- low quartz (SiO$_{2}$), P$_{\mathrm{O}}$, charge 0, C1 symmetry, atom: the defect's P, with 2 Si as neighbours: DFT (r2SCAN) bond angle θ(Si-P-Si) 108 °